First-principles data

Within PBE+D3(BJ), HgZn3S4 in P-4m2 (+2.4% biaxial strain in the (001) plane) is found to have an energy relative to the unstrained cell of 5.096 meV/atom and a mean in-plane stress, positive in tension of 1.563 GPa.
Ti2Zr2HfN5 in R3m, #160 (+1.5% isotropic strain within the (0001) plane) was studied in MACE-MPA-0 (machine-learned potential), where its energy relative to the unstrained cell equals 6.832 meV/atom and its mean in-plane stress, positive in tension equals 6.508 GPa.